Crystal & Symmetry & System & Theory & Remark & Result \\
\hline
Si(001)-(2×1):H with one Ge atom immediately below the reaction site, which is itself not part of the H coverage & - & reaction Si2H6(g) → SiH3* + SiH3* (dissociative adsorption) at the two atoms of one dimer (bare Si and bare Si), slab model with a 2.36 nm² lateral cell & ωB97M-V//r²SCAN+rVV10 & not checked against measurements & adsorption energy of the reactant before it reacts (negative values mean binding) -0.58 eV; energy of reaction, from isolated reactants to product -2.80 eV \\
free-standing ZrO₂ slab (parent phase: polar orthorhombic Pca21, orientation: (101), cation layers: 4) & - & polarized along c, with F⁻ adsorbates on the positive surface and fluorine substituted for oxygen on the negative, each at a coverage of 1 per 37 Å² & one-shot HSE06 on r²SCAN+rVV10 orbitals and geometries & not checked against measurements; the k-mesh can miss a band edge & depth of the bulk conduction band minimum below the vacuum level of the positive polar face 2.30 eV; Eea relative to the bulk conduction-band edge (negatively polarised face) 2.99 eV \\
aqueous conversion of [Ce(SO4)2(H2O)5] (distorted capped square antiprismatic, singlet, ligand bound by 4 sulfuryl O) to [Ce(SO4)2(H2O)6] (capped square antiprismatic, singlet, ligand bound by 3 sulfuryl O) & - & balanced by liquid water; ligand, in any protonation state: sulfate & PBE0-D3(BJ)/SMD//B3LYP-D4 with no outer waters & not checked against measurements & ΔG⦵ at 25 °C 4.6 kJ/mol \\
amorphous gallium zinc oxide with an atomic Ga:Zn ratio of 2:1 & - & H atom (neighbours Zn at 1.79 Å (which has 4 O), Zn at 1.93 Å (4 O); nearest O at 2.31 and 2.39 Å) with the most spin in its sphere at interstitial H (charge 0; as H on metal; nearest metals Zn at 1.8 Å, Zn at 1.9 Å, Zn at 2.8 Å, Zn at 3.1 Å and Ga at 3.3 Å) & DFT-r2SCAN & a learned potential made the glass; this form is never the stable one in HSE06 & isotropic ¹H HFCC 946 MHz; ¹H hyperfine interaction along the principal axis of weakest coupling 943 MHz; middle eigenvalue of the ¹H hyperfine matrix (ordered by magnitude) 946 MHz; principal value of A(¹H) with the largest magnitude 949 MHz \\
CH₃CCH₂ adsorbed on Al-terminated theta-CuAl₂(001) & - & - & optB88-vdW//rev-vdW-DF2 & the same calculation in rev-vdW-DF2 missed its lab check & formation energy with CH₄(g) and H₂(g) as reference states 1.86 eV \\
tantalum nitride & P6̄m2 & fluorine interstitial migration, highest-energy transition state of 3D migration, F with 3 N and 4 Ta neighbors, host N off-site & DFT-r2SCAN & - & closest F-N contact 1.90 Å; closest F-Ta contact 1.98 Å; F–vacancy distance (vacancy on the nearest ideal N site) 1.11 Å; fluorine hopping distance 1.95 Å \\
gas-phase dissociative electron attachment e⁻ + MoCl5(SMe2) → MoCl4(SMe2) + Cl⁻ & - & - & B2GP-PLYP-D3(BJ)//ωB97X-D3(BJ) & not checked against measurements & thermodynamic threshold energy at 0 K -1.60 eV \\
β-silicon nitride & - & interstitial carbon, charge state -2, C1 symmetry & DFT-r2SCAN & - & C–N bond length at the defect 1.502 Å; total magnetic moment (spin contribution) 0 Bohr magnetons \\
gas-phase EI fragmentation of Li(allyl) giving [allyl]⁺ + Li + 2e⁻ & - & - & CCSD(T)//ωB97X-D3(BJ) & not checked against measurements & thermodynamic threshold energy at 0 K 10.25 eV \\
alpha-quartz silica & P3₂21 & complex of carbon replacing oxygen and interstitial copper, charge +1, spin 1, about C1 symmetry, nucleus: Cu with 1 C at 1.90 Å and 3 O at 2.05 to 2.11 Å, part of the defect, 1.9 Å from the atom with the most spin & DFT-HSE06 & transition-metal guests' couplings missed their lab check; the ground state is unsure; much of the isotropic part may be the PAW potential's error; the orbital term is left out, and may be large & principal value of A(⁶³Cu) closest to zero 77.3 MHz; principal copper-63 hyperfine component of intermediate magnitude 193 MHz; largest-magnitude principal value of the ⁶³Cu hyperfine tensor 406 MHz; core spin-polarization contribution to A_iso(⁶³Cu) -59.2 MHz \\
gaseous Nb(NH2)3⁻ & - & quartet, anion of: triamidoniobium & ωB97M-V//ωB97X-D3(BJ) & a ground state's spin is unsure & electronic energy difference E(doublet) − E(quartet) -0.01 eV \\
amorphous Ta2O5 with 4.7 OH per nm² & - & reaction O-H* + Hf(OtBu)4 → O-Hf(OtBu)3* + tBuOH (Hf(OtBu)4 = tetrakis(tert-butoxo)hafnium), 1.27 nm² cell, gas at 10 Pa & transition-state theory on rev-vdW-DF2//r²SCAN+rVV10 & this method missed its lab check on sticking probabilities; a higher saddle may lie on the way; a lower path may exist; crowded by its periodic images; one patch of a glass that a learned potential made; the slab has a lower form & Arrhenius activation energy of the reaction from the adsorbed state at 250 °C 0.05 eV; lg(k/s⁻¹) for the reaction starting from the adsorbed state, 250 °C 11.4; common logarithm of the rate coefficient for the reverse process (per second) at 250 °C 12.9; decadic logarithm of the reaction probability per incident molecule at 250 °C 0.0 \\
amorphous In-Ga-Zn oxide (In:Ga:Zn = 1:3:2) & - & In atom (bonded to 6 O; 3.35 Å from the defect) at an O vacancy holding one H (charge -1; as H on metal; the missing O was bonded to 2 Ga and 1 Zn; nearest metals Zn at 1.9 Å, Ga at 2.0 Å, Ga at 2.7 Å, Ga at 3.2 Å and In at 3.4 Å) & DFT-r2SCAN & not checked against measurements; a learned potential made the glass; metals trap two of the electrons, and in HSE06 such forms are almost never as stable as charge +1; without the cell's charged background, about 0.2 eV higher per unit of positive charge; with the core hole its sign may differ & In 1s binding energy shift without final-state effects, relative to the In average in the defect-free film -0.67 eV; initial-state indium 1s core-electron binding energy minus that of the same atom without the defect -0.07 eV \\
gas-phase dissociative attachment (e + GaH(PH₃) → PH₃ + GaH⁻) & - & - & PBE0-D3(BJ)//ωB97X-D3(BJ) & not checked against measurements & thermodynamic threshold energy at 0 K 0.10 eV \\
CHNH* dissociation to CH* + NH* on Si-terminated WSi₂(112) (tetragonal phase) & - & - & rev-vdW-DF2 & not checked against measurements; the surface itself rearranges & reaction energy at infinite separation of the adsorbed species -1.17 eV \\
amorphous Al₂O₃ with 7.2×10¹⁴ OH/cm² & - & reaction Mo(C6H6)2 → Mo(C6H6)* + C6H6 at a full inhibitor layer of acetylacetone (enol) (bound by Hacac + OH* → C5H7O2* + H2O; 3.6 per nm²), A = 1.11 nm², P = 10 Pa & transition-state theory on r²SCAN+rVV10 & not checked against measurements; a higher saddle may lie on the way; from a constrained structure, not a true saddle; one patch of a glass that a learned potential made; the slab has a lower form; with estimated vibrations & log10 of the attempt frequency for reaction from the adsorbed state in s⁻¹ at 250 °C 13.5; lg(k/s⁻¹) for the reaction starting from the adsorbed state, 250 °C -31.6 \\
transition state for the gas-phase ligand-exchange reaction WF₆ + BCl₃ → WClF₅ + BCl₂F & - & step 2 of 2 along the singlet reaction coordinate & ωB97X-D3(BJ) & - & imaginary frequency magnitude 147 cm^-1; Hirshfeld fragment charge (first reactant) 0.06 e \\
free-standing rutile (P42/mnm) TiO₂(001) slab with 10 cation layers & - & (2×2) surface cell of 84 Å², 8 H₂O adsorbed per side & PBEsol on r²SCAN+rVV10 geometries & the same calculation in r2SCAN+rVV10 missed its lab check & surface energy γ (mean of both faces, relative to the crystal and free H2O at 0 K) -0.4 J m-2; [E(slab + n H₂O) − E(bare slab) − n E(H₂O)]/n -1.104 eV \\
thermal ALD of Ru on Ru(0001) from RuOF4, then CH3CH(CH3)OH & - & doses: 10 Pa for 2 s then 100 Pa for 10 s, with 5 s purges & a mean-field microkinetic model on r²SCAN+rVV10//rev-vdW-DF2 (worse than guessing on published processes) & this model missed its lab check; no growth of Ru; that may be false, as this functional puts deposition too far uphill & net number of Ru atoms deposited per unit area per cycle at 100 °C 0.00 atoms/nm² \\
adsorbed CO on Rh(111) with preadsorbed I at 4.0 atoms/nm² & - & slab area 1.01 × 10⁻¹⁴ cm² per cell & rev-vdW-DF2 & - & minimum adsorbate–surface C–Rh distance 2.04 Å; d_C–O of the adsorbed species 1.20 Å \\
Zn and Si co-doped wurtzite AlN (8.33% and 8.33% of cation sites, respectively) & - & (0001) film, εxx = εyy = -2%, single SQS cell (Al₄₀Zn₄Si₄N₄₈) & r²SCAN+rVV10 & not checked against measurements & piezoelectrically stiffened longitudinal sound velocity along the c axis 11.12 km s⁻¹ \\
Al-rich APB on (1 0 0) with R = 1/2[1 1̄ 1] in CsCl-type OsAl & - & - & RPBE & not checked against measurements & γ_APB at μ_Al = μ_Al(elemental) -1.146 J m-2 \\
the transition state of the gas-phase ligand exchange SiH2Cl2 + SiH3N(CH3)2 → SiHCl2N(CH3)2 + SiH4 & - & singlet path & ωB97X-D3(BJ) & - & d(Si–H) of the breaking bond 1.78 Å; Mayer bond index of the breaking Si···H bond 0.40; d(Si–N) of the breaking bond 1.98 Å; Mayer bond index of the breaking Si···N bond 0.59; d(Si–N) of the forming bond 1.82 Å; Mayer bond order of the forming Si-N bond 0.83 \\
iridium monosilicide & Pnma & Ir-rich by 0.2 at.% & RPBE + transition-state theory with r²SCAN vibrations & the same calculation in r2SCAN missed its lab check on diffusion in compounds; the perfect crystal would probably distort at 0 K; a lower path may exist; the crystal distorts easily, so it may depend on the cell; may not be converged with the cell's size & local Arrhenius slope −kB ∂ln D/∂(1/T) at 300 °C for net-transport, non-tracer D of Ir along c 1.87 eV; log₁₀ of the c-axis Ir diffusivity for net mass transport (not the tracer diffusivity) in cm²/s at 100 °C -31.2; log₁₀ of the c-axis Ir diffusivity for net mass transport (not the tracer diffusivity) in cm²/s at 300 °C -22.4; log₁₀ of the c-axis Ir diffusivity for net mass transport (not the tracer diffusivity) in cm²/s at 400 °C -19.9 \\
gas-phase reaction SnCl3(OMe) → SnCl2(OMe) + Cl & - & - & PBE0-D3(BJ) & - & bond dissociation energy at 298 K (as an enthalpy) 343.6 kJ/mol; entropy of reaction at 298 K and 1 bar 143 J/(mol K) \\
wurtzite-structure Zn₀.₆₇Mg₀.₃₃O with 4.17% cation-site occupancy by aluminum and 2.08% charge-compensating metal-site vacancies & - & fully relaxed, single Zn₂₉Mg₁₆Al₂O₄₈ SQS, single domain & DFT-HSE06 & the same calculation in r2SCAN+rVV10 missed its lab check & d33 13.1 pm/V; d31 -5.8 pm/V; d15 -8.9 pm/V; clamped-film piezoelectric coefficient d33,f along c 7.19 pm/V \\
H⁻ formation from gaseous GaH(OH)₂ by electron-induced ion-pair dissociation, leaving Ga(OH)₂⁺ & - & - & r²SCAN-D4//ωB97X-D3(BJ) & not checked against measurements & thermodynamic threshold energy at 0 K 10.47 eV \\
single He atom interacting with a perfect free-standing graphene monolayer & - & - & transition-state theory on RPBE-D3(0) on r²SCAN+rVV10 geometries & not checked against measurements; rough, by a factor of ten or more; no tunnelling & log10 of the permeation rate per pore in s⁻¹ from the gas at 1 bar and 25 °C -176.6; log10 of the permeation rate per pore in s⁻¹ from the gas at 1 bar and 400 °C -74.7 \\
gas-phase dissociative ionization e⁻ + Si(NEt2)(OMe)3 → Si(NEt2)(OMe)2⁺ + OCH3 + 2 e⁻ & - & - & B2GP-PLYP-D3(BJ)//ωB97X-D3(BJ) & not checked against measurements & thermodynamic threshold energy at 0 K 10.65 eV \\
free pair of neutral calcium and scandium atoms & - & lowest-energy state found, with respect to the isolated atoms & scalar-relativistic ωB97M-V & not checked against measurements & potential energy of interaction with the atoms 1.1 Å apart 59.48 eV; potential energy of interaction with the atoms 1.2 Å apart 41.04 eV; potential energy of interaction with the atoms 1.3 Å apart 28.56 eV; potential energy of interaction with the atoms 1.4 Å apart 19.92 eV; potential energy of interaction with the atoms 1.5 Å apart 13.93 eV; potential energy of interaction with the atoms 1.6 Å apart 9.838 eV \\
InGaZnO₄ in the amorphous phase & - & O atom (bonded to 1 In, 1 Ga and 2 Zn; 3.02 Å from the defect) at an O vacancy holding one H (charge +1; as H on metal; the missing O was bonded to 3 In; nearest metals In at 2.0 Å, In at 2.1 Å, In at 2.3 Å, Zn at 3.1 Å and In at 3.1 Å) & DFT-r2SCAN & not checked against measurements; a learned potential made the glass; without the cell's charged background, about 0.2 eV higher per unit of positive charge; with the core hole its sign may differ & O 1s binding energy shift without final-state effects, relative to the O average in the defect-free film 0.27 eV; initial-state oxygen 1s core-electron binding energy minus that of the same atom without the defect -0.11 eV \\
titanium carbide & Fm3̄m & cleavage along the (311) plane, complementary C- and Ti-terminated surfaces, initial interplanar distance 0.65 Å at the cleavage plane & r²SCAN+rVV10 on r²SCAN geometries & not checked against measurements; may depend on the slab's thickness; r2SCAN probably overstates the clean faces' magnetism & relaxed work of separation W_sep in the 1×1 surface cell (both surfaces combined) 6.88 J m-2 \\